DFT results

Calculations on lanthanum at the barium position in Ba2ThAg2Se5 in No. 12 (1 in 6) with PBEsol yield a substitution energy of 0.50 eV.
Calculations on Zn substituting for Ga in LaCu2GaGe in I4mm (1 in 5) with PBEsol yield an average DOS within approximately ±0.4 eV of the Fermi level of 0.413 states/eV per atom.
Calculations on a (100)-oriented film of ZrAu2 (about 7 Å thick, with Pd for the outermost Au) with r²SCAN yield a calculated E_g of 0.00 eV.
Calculations on Fe3Al2Si in No. 164 with PBEsol+DMFT yield a largest local d moment surviving at long times in the paramagnet of 0.325 μB and an instantaneous d-shell moment (maximum over sites) of 1.639 μB.
Calculations on CrRh5 in No. 189 with r2SCAN+rVV10 yield a formation energy of -0.02 eV atom⁻¹.
Calculations on Ag3Pd2Sn in C2 with HISS+SOC yield a cell volume per atom of 17.1 Å³ per atom.
With r²SCAN, we obtain for Cd2Al8Sb2AsP5Se2 in No. 6 a reciprocal of the direction-averaged inverse hole effective mass of 0.331 m0 and a formation energy referenced to the Pm phases of CdAl4SbAs3Se and CdAl4SbP3Se of -0.119 meV per atom.
With HSE06, we obtain for a (100)-oriented AgZnPO4 surface in No. 82 (7.7 Å film) a calculated direct gap E_g,dir of 3.894 eV.
With r²SCAN, we obtain for LiScAuAl in No. 216 an average electron effective mass of 0.80 m0.
With PBEsol, we obtain for KRbCdCl2Br2 in No. 63 a cell volume per atom of 31.7 Å³ per atom.
Calculations on Co3Cu2Al8 in No. 65 with r2SCAN+rVV10 yield a formation energy of -0.31 eV atom⁻¹.
With PET-OMAD-S (machine-learned potential), we obtain for carbon at the boron position in YPt6B2 in No. 162 (1 in 6) a substitution energy of 2.19 eV.